Relaxed structures from a DFT study of interstitial Li at the C core of the 90° Shockley partial in SiC (F-43m)

They can include metastable forms and reference structures, such as a clean host or a free molecule. Learned potentials proposed many of the starting structures, and made any amorphous part.

The defect in the dipole's cell (C288LiSi288, charge -1), relaxed in r2SCAN:
577
Lattice="15.0888 -15.1411 0.0158 16.9147 15.1411 -0.0209 0 0 12.3218" pbc="T T T"
C 15.717 -12.931 0.019
Si 17.463 -12.29 0.018
C 12.056 -10.422 0.021
C 17.396 -10.403 0.011
Si 13.838 -9.784 0.017
C 8.443 -7.884 0.021
C 13.821 -7.887 0.01
Si 15.605 -7.259 0.007
Si 10.241 -7.242 0.008
C 15.635 -5.368 0.003
Si 22.668 -4.803 0.009
Si 6.601 -4.699 0.015
C 22.677 -2.955 0.004
C 27.837 -2.894 0.012
C 6.527 -2.807 0.01
Si 2.88 -2.199 0.017
C 2.632 -0.311 0.039
C 14.283 -0.314 -0.002
Si 0.828 0.317 0.014
Si 6.057 0.359 0.02
C 27.258 2.148 0.034
Si 23.548 2.734 0.041
Si 29.044 2.814 0.013
Si 12.823 2.904 -0.005
C 18.153 4.728 -0.005
C 23.554 4.672 0.024
C 12.866 4.77 0
Si 19.952 5.345 0
Si 25.352 5.328 0.005
Si 14.629 5.383 -0.003
C 9.339 7.247 -0.011
C 19.968 7.246 0.001
C 14.635 7.26 0.001
Si 11.1 7.873 0.011
Si 16.4 7.889 -0.002
Si 21.757 7.88 0.007
C 11.073 9.737 0.032
C 16.365 9.775 -0.003
C 21.733 9.784 -0.001
Si 12.819 10.382 0.004
Si 18.129 10.407 -0.004
C 18.038 12.295 -0.008
Si 14.475 12.908 -0.011
Si 24.406 -2.276 0.105
Si 10.911 0.504 0.136
C 24.391 -0.481 0.244
Li 25.693 0.753 0.887
Si 8.814 0.507 1.167
C 20.035 -10.369 1.531
C 16.488 -7.89 1.547
C 21.777 -7.881 1.532
Si 18.256 -7.257 1.542
Si 23.549 -7.281 1.542
C 12.962 -5.351 1.548
C 18.276 -5.38 1.54
C 23.541 -5.434 1.545
Si 20.048 -4.767 1.538
Si 9.365 -4.663 1.511
Si 14.766 -4.73 1.545
C 20.106 -2.891 1.535
C 14.867 -2.838 1.544
C 9.408 -2.734 1.45
Si 21.871 -2.301 1.541
Si 11.332 -2.151 1.525
Si 16.683 -2.207 1.532
C 22.003 -0.418 1.528
C 27.018 -0.445 1.529
C 16.917 -0.322 1.519
Si 18.748 0.299 1.485
Si 30.209 0.301 1.546
C 3.268 2.226 1.54
C 13.644 2.222 1.535
C 18.957 2.19 1.52
C 8.45 2.321 1.466
Si 20.798 2.784 1.521
Si 4.988 2.903 1.519
Si 15.423 2.851 1.534
Si 10.201 2.952 1.522
C 15.494 4.738 1.536
C 20.848 4.697 1.535
C 10.221 4.8 1.533
Si 6.701 5.404 1.505
Si 11.988 5.392 1.537
Si 17.275 5.366 1.535
C 22.668 7.244 1.549
C 11.987 7.255 1.546
C 17.291 7.258 1.538
Si 13.746 7.885 1.54
Si 19.072 7.887 1.538
C 13.713 9.759 1.543
C 19.043 9.784 1.538
Si 15.462 10.401 1.539
Si 20.822 10.427 1.538
C 15.378 12.284 1.534
Si 17.117 12.929 1.532
C 16.922 14.82 1.532
C 13.064 -12.94 1.566
Si 14.822 -12.301 1.562
C 14.743 -10.409 1.556
Si 11.15 -9.792 1.564
Si 16.509 -9.776 1.551
C 11.134 -7.88 1.553
Si 12.932 -7.252 1.552
Si 7.543 -7.235 1.563
C 7.549 -5.301 1.551
Si 25.284 -4.774 1.597
C 3.831 -2.817 1.561
Si 26.979 -2.235 1.576
Si 5.614 -2.147 1.572
C 5.347 -0.259 1.618
C 11.75 -0.299 1.586
Si 3.492 0.34 1.571
Si 13.493 0.33 1.553
C 24.391 2.095 1.644
Si 26.334 2.805 1.615
C 26.257 4.699 1.556
Si 22.657 5.315 1.562
C 25.245 -2.907 1.656
Si 23.747 0.164 1.793
C 9.091 -0.277 2.892
Si 8.599 -2.105 3.023
Si 21.266 0.254 3.042
Si 27.593 0.272 3.038
Si 7.582 2.95 3.015
C 7.583 4.803 3.04
C 15.726 -12.929 3.103
Si 17.472 -12.289 3.1
C 12.069 -10.409 3.102
C 17.401 -10.404 3.091
Si 13.846 -9.777 3.096
Si 19.154 -9.762 3.081
C 8.441 -7.881 3.103
C 13.826 -7.883 3.09
C 19.131 -7.891 3.08
Si 15.608 -7.256 3.087
Si 20.896 -7.274 3.075
Si 10.236 -7.231 3.09
C 15.637 -5.368 3.084
C 20.897 -5.421 3.076
C 10.254 -5.303 3.074
Si 22.665 -4.843 3.078
Si 12.076 -4.704 3.088
Si 17.421 -4.739 3.08
Si 6.652 -4.641 3.097
C 22.663 -3.022 3.073
C 17.511 -2.853 3.077
C 27.861 -2.902 3.109
C 12.156 -2.805 3.095
C 6.648 -2.672 3.095
Si 2.874 -2.201 3.096
Si 14.014 -2.191 3.087
Si 19.298 -2.232 3.073
C 2.643 -0.31 3.097
C 14.282 -0.307 3.107
C 19.484 -0.344 3.068
C 29.429 -0.323 3.112
Si 0.845 0.319 3.09
Si 10.861 0.348 3.088
Si 16.09 0.322 3.078
C 21.649 2.144 3.09
C 11.014 2.239 3.056
C 16.279 2.211 3.071
C 27.298 2.189 3.11
C 5.827 2.351 3.071
Si 18.084 2.836 3.064
Si 29.069 2.831 3.091
Si 12.788 2.86 3.07
C 12.845 4.741 3.076
C 18.158 4.732 3.071
C 23.549 4.668 3.123
Si 25.351 5.334 3.104
Si 9.345 5.407 3.068
Si 14.618 5.368 3.075
Si 19.957 5.351 3.074
C 14.628 7.249 3.079
C 9.339 7.259 3.073
C 19.978 7.259 3.077
Si 11.104 7.872 3.086
Si 16.396 7.884 3.078
Si 21.772 7.899 3.084
C 11.085 9.729 3.103
C 16.363 9.77 3.078
C 21.764 9.824 3.078
Si 12.83 10.378 3.091
Si 18.126 10.405 3.077
C 18.035 12.293 3.074
Si 14.483 12.927 3.08
Si 24.347 -2.327 3.228
Si 6.021 0.5 3.22
Si 23.542 2.73 3.175
C 23.811 -0.511 3.704
Si 8.111 0.512 4.252
C 22.277 -0.509 4.398
C 8.442 2.322 4.549
Si 14.829 -12.296 4.647
C 14.746 -10.405 4.638
C 20.034 -10.364 4.631
Si 11.156 -9.779 4.64
Si 16.512 -9.773 4.632
C 11.141 -7.871 4.629
C 16.49 -7.887 4.627
C 21.779 -7.88 4.616
Si 18.259 -7.256 4.621
Si 23.549 -7.278 4.629
Si 7.542 -7.233 4.642
Si 12.935 -7.248 4.629
C 12.966 -5.352 4.623
C 18.281 -5.378 4.619
C 23.544 -5.426 4.631
C 7.548 -5.302 4.637
Si 20.056 -4.769 4.614
Si 9.362 -4.664 4.626
Si 14.768 -4.73 4.623
C 20.122 -2.898 4.611
C 3.814 -2.836 4.63
C 14.87 -2.842 4.622
C 9.4 -2.736 4.62
Si 21.897 -2.335 4.595
Si 26.971 -2.262 4.624
Si 16.679 -2.206 4.617
Si 5.579 -2.148 4.633
C 26.78 -0.369 4.564
C 16.905 -0.32 4.62
Si 13.427 0.342 4.643
Si 18.701 0.312 4.602
Si 30.235 0.314 4.631
C 3.262 2.227 4.63
C 13.631 2.224 4.615
C 18.937 2.203 4.61
Si 15.419 2.848 4.61
Si 20.77 2.816 4.61
Si 4.984 2.909 4.624
Si 10.196 2.906 4.594
C 15.491 4.736 4.615
C 20.837 4.718 4.62
C 26.285 4.716 4.633
C 10.217 4.771 4.603
Si 22.648 5.332 4.642
Si 6.702 5.402 4.591
Si 11.983 5.381 4.617
Si 17.274 5.364 4.613
C 11.985 7.247 4.624
C 17.289 7.254 4.617
C 22.665 7.254 4.629
Si 13.748 7.875 4.621
Si 19.07 7.882 4.618
C 13.719 9.744 4.625
C 19.04 9.776 4.616
Si 15.466 10.397 4.62
Si 20.817 10.417 4.617
C 15.387 12.281 4.62
Si 17.126 12.929 4.619
C 16.951 14.823 4.625
C 13.071 -12.931 4.656
Si 25.3 -4.809 4.663
C 25.278 -2.958 4.707
Si 11.289 -2.153 4.65
C 5.174 -0.285 4.687
C 11.567 -0.268 4.692
Si 3.432 0.332 4.657
C 24.573 2.139 4.725
Si 26.36 2.807 4.655
Si 25.008 0.251 4.9
C 7.832 -0.285 5.961
Si 21.484 0.255 6.015
Si 19.321 -2.223 6.14
Si 8.32 -2.139 6.096
C 19.601 -0.34 6.088
Si 16.072 0.324 6.149
Si 27.577 0.26 6.108
C 21.684 2.156 6.121
C 5.88 2.255 6.148
Si 18.074 2.842 6.148
Si 7.592 2.935 6.102
C 7.582 4.79 6.125
Si 9.346 5.39 6.142
C 9.341 7.243 6.149
C 15.728 -12.927 6.189
Si 17.47 -12.285 6.183
C 12.06 -10.413 6.182
C 17.402 -10.397 6.173
Si 13.841 -9.779 6.178
Si 19.153 -9.743 6.164
C 8.442 -7.882 6.183
C 13.823 -7.883 6.171
C 19.138 -7.871 6.162
Si 15.607 -7.255 6.168
Si 20.907 -7.255 6.156
Si 10.239 -7.242 6.17
C 15.638 -5.365 6.164
C 20.924 -5.384 6.158
C 10.268 -5.329 6.154
Si 22.699 -4.788 6.169
Si 6.601 -4.697 6.176
Si 12.085 -4.716 6.164
Si 17.425 -4.736 6.159
C 22.748 -2.907 6.164
C 27.848 -2.911 6.171
C 6.528 -2.806 6.171
C 12.185 -2.824 6.161
C 17.523 -2.848 6.154
Si 2.885 -2.2 6.183
Si 14.021 -2.197 6.161
C 2.645 -0.311 6.212
C 14.276 -0.313 6.162
C 29.382 -0.337 6.155
Si 0.847 0.32 6.193
Si 6.06 0.36 6.181
C 16.269 2.212 6.153
C 27.281 2.16 6.187
C 11.071 2.349 6.15
Si 23.547 2.75 6.207
Si 29.057 2.829 6.174
Si 12.822 2.904 6.155
C 18.151 4.733 6.156
C 23.549 4.679 6.182
C 12.865 4.771 6.159
Si 25.352 5.328 6.172
Si 14.629 5.382 6.158
Si 19.949 5.351 6.16
C 19.967 7.25 6.161
C 14.635 7.258 6.162
Si 11.103 7.86 6.168
Si 16.401 7.887 6.16
Si 21.756 7.883 6.167
C 11.08 9.721 6.19
C 16.367 9.772 6.161
C 21.733 9.785 6.16
Si 12.828 10.362 6.161
Si 18.131 10.405 6.159
C 18.043 12.292 6.16
Si 14.477 12.908 6.155
Si 24.521 -2.322 6.299
Si 10.91 0.504 6.297
C 25.05 -0.501 6.723
Si 8.814 0.507 7.328
C 26.583 -0.492 7.493
C 9.407 -2.734 7.612
C 22.134 -0.386 7.596
Si 18.742 0.308 7.647
C 8.45 2.32 7.627
C 13.064 -12.936 7.727
Si 14.823 -12.298 7.725
C 14.743 -10.407 7.717
C 20.035 -10.369 7.692
Si 11.132 -9.808 7.721
Si 16.509 -9.773 7.712
C 11.129 -7.888 7.713
C 16.49 -7.886 7.707
C 21.776 -7.885 7.693
Si 12.927 -7.256 7.712
Si 18.26 -7.252 7.702
Si 23.546 -7.294 7.702
Si 7.544 -7.235 7.724
C 23.539 -5.451 7.705
C 12.96 -5.354 7.709
C 18.285 -5.372 7.698
C 7.549 -5.3 7.712
Si 20.061 -4.756 7.696
Si 9.365 -4.663 7.673
Si 14.765 -4.731 7.705
C 20.134 -2.874 7.684
C 3.834 -2.819 7.724
C 14.866 -2.838 7.704
Si 21.91 -2.277 7.687
Si 26.959 -2.326 7.714
Si 11.331 -2.151 7.688
Si 16.683 -2.206 7.693
Si 5.616 -2.148 7.735
C 11.749 -0.299 7.749
C 16.916 -0.319 7.68
Si 3.503 0.341 7.736
Si 13.49 0.331 7.717
Si 30.185 0.308 7.697
C 3.272 2.227 7.704
C 13.643 2.223 7.697
C 18.953 2.197 7.679
Si 26.271 2.718 7.721
Si 20.792 2.798 7.681
Si 4.99 2.903 7.682
Si 10.201 2.95 7.683
Si 15.421 2.852 7.697
C 15.493 4.739 7.699
C 20.845 4.705 7.696
C 26.245 4.663 7.707
C 10.22 4.797 7.694
Si 22.654 5.324 7.722
Si 6.7 5.402 7.666
Si 11.988 5.388 7.699
Si 17.274 5.367 7.698
C 11.986 7.25 7.709
C 22.667 7.249 7.709
C 17.291 7.257 7.7
Si 13.746 7.879 7.704
Si 19.072 7.886 7.702
C 13.712 9.754 7.708
C 19.045 9.781 7.701
Si 15.463 10.396 7.701
Si 20.824 10.425 7.7
C 15.375 12.279 7.697
Si 17.114 12.927 7.696
C 16.905 14.819 7.696
Si 25.288 -4.838 7.768
C 25.258 -3.001 7.842
C 5.355 -0.259 7.781
C 24.378 2.104 7.793
Si 23.89 0.225 7.956
C 9.09 -0.278 9.054
Si 21.322 0.254 9.139
Si 19.152 -9.763 9.243
C 19.129 -7.892 9.241
Si 15.605 -7.259 9.246
Si 20.893 -7.277 9.235
Si 10.235 -7.235 9.25
C 15.637 -5.369 9.242
C 20.894 -5.424 9.235
C 10.254 -5.305 9.235
Si 22.662 -4.853 9.237
Si 12.076 -4.706 9.249
Si 17.423 -4.738 9.238
C 22.66 -3.034 9.219
C 17.518 -2.852 9.231
Si 14.014 -2.191 9.248
Si 19.31 -2.228 9.223
Si 8.599 -2.105 9.184
C 19.523 -0.34 9.199
C 29.289 -0.337 9.193
Si 0.845 0.32 9.24
Si 16.093 0.323 9.241
Si 27.398 0.257 9.162
C 21.652 2.147 9.239
C 11.014 2.239 9.218
C 16.28 2.211 9.233
C 27.249 2.159 9.238
C 5.829 2.35 9.233
Si 18.085 2.836 9.228
Si 29.036 2.813 9.235
Si 7.582 2.948 9.177
Si 12.788 2.86 9.233
C 12.844 4.74 9.239
C 18.158 4.731 9.235
C 7.582 4.801 9.201
Si 19.958 5.349 9.24
Si 9.344 5.402 9.23
Si 14.617 5.367 9.239
C 14.627 7.248 9.243
C 9.337 7.253 9.236
C 19.978 7.257 9.241
Si 16.396 7.882 9.24
Si 21.772 7.898 9.247
C 16.362 9.768 9.239
C 21.765 9.823 9.24
Si 18.126 10.402 9.238
C 18.035 12.291 9.233
Si 14.46 12.915 9.229
C 15.725 -12.928 9.262
Si 17.472 -12.289 9.261
C 12.052 -10.425 9.259
C 17.398 -10.405 9.252
Si 13.835 -9.786 9.255
C 8.441 -7.888 9.262
C 13.821 -7.89 9.25
Si 6.652 -4.642 9.259
C 27.836 -2.894 9.269
C 12.157 -2.806 9.256
C 6.649 -2.674 9.258
Si 2.874 -2.202 9.256
C 2.643 -0.31 9.254
C 14.284 -0.307 9.268
Si 10.86 0.348 9.251
Si 23.53 2.752 9.324
C 23.544 4.679 9.28
Si 25.352 5.32 9.253
Si 11.104 7.857 9.256
C 11.083 9.707 9.28
Si 12.82 10.369 9.255
Si 24.341 -2.35 9.377
Si 6.023 0.5 9.382
C 23.817 -0.522 9.731
Si 8.111 0.511 10.415
C 22.276 -0.531 10.498
Si 21.885 -2.351 10.745
Si 30.191 0.307 10.734
C 8.442 2.321 10.712
C 16.922 14.822 10.748
C 13.045 -12.941 10.797
Si 14.813 -12.304 10.8
C 14.737 -10.412 10.796
C 20.032 -10.367 10.792
Si 11.149 -9.789 10.799
Si 16.505 -9.778 10.792
C 11.139 -7.877 10.79
C 16.484 -7.892 10.787
C 21.774 -7.885 10.776
Si 12.933 -7.252 10.789
Si 18.254 -7.26 10.781
Si 23.544 -7.282 10.79
Si 7.543 -7.237 10.801
C 12.966 -5.355 10.784
C 18.274 -5.383 10.778
C 23.531 -5.433 10.793
C 7.549 -5.305 10.798
Si 20.048 -4.775 10.774
Si 25.283 -4.806 10.831
Si 9.362 -4.666 10.787
Si 14.768 -4.732 10.783
C 20.11 -2.903 10.762
C 3.814 -2.837 10.79
C 14.873 -2.843 10.78
C 9.4 -2.736 10.782
Si 26.93 -2.258 10.807
Si 11.29 -2.154 10.811
Si 16.686 -2.207 10.774
Si 5.579 -2.149 10.794
C 26.718 -0.37 10.752
C 5.173 -0.286 10.847
C 16.923 -0.322 10.773
Si 3.43 0.331 10.814
Si 13.429 0.342 10.804
Si 18.732 0.305 10.753
C 3.261 2.225 10.79
C 13.632 2.224 10.777
C 18.945 2.197 10.769
Si 15.421 2.848 10.773
Si 20.778 2.8 10.772
Si 26.335 2.79 10.805
Si 4.983 2.907 10.784
Si 10.196 2.906 10.757
C 15.491 4.736 10.777
C 20.842 4.708 10.783
C 26.281 4.704 10.791
C 10.216 4.771 10.765
Si 22.649 5.33 10.806
Si 6.7 5.399 10.752
Si 11.983 5.38 10.782
Si 17.275 5.362 10.776
C 11.984 7.245 10.793
C 17.29 7.253 10.779
C 22.665 7.252 10.791
Si 13.745 7.878 10.785
Si 19.071 7.881 10.781
C 13.713 9.751 10.788
C 19.04 9.775 10.777
Si 15.462 10.398 10.778
Si 20.817 10.416 10.778
C 15.377 12.283 10.768
Si 17.117 12.928 10.769
C 25.239 -2.957 10.872
C 11.568 -0.268 10.854
C 24.551 2.142 10.859
Si 24.872 0.226 11.003
C 7.83 -0.286 12.123
C 19.612 -0.351 12.247
Si 21.539 0.222 12.182
Si 19.148 -9.749 12.324
C 19.129 -7.88 12.322
Si 20.897 -7.265 12.317
C 20.901 -5.404 12.319
C 10.269 -5.33 12.315
Si 12.086 -4.716 12.324
Si 17.422 -4.739 12.32
C 17.52 -2.852 12.314
C 12.188 -2.824 12.321
Si 14.025 -2.198 12.32
Si 19.319 -2.228 12.3
Si 8.32 -2.14 12.256
C 29.445 -0.342 12.281
Si 27.657 0.207 12.297
Si 16.083 0.32 12.305
C 21.697 2.135 12.287
C 16.274 2.21 12.313
C 5.879 2.254 12.308
C 11.071 2.349 12.312
Si 18.08 2.835 12.309
Si 7.591 2.936 12.263
C 7.581 4.791 12.286
Si 9.346 5.394 12.304
